Calculated properties

Within PBEsol, Pd5Co4 (I4/mmm, tetragonal) is found to have a net magnetic moment μ of 1.02 μB/atom.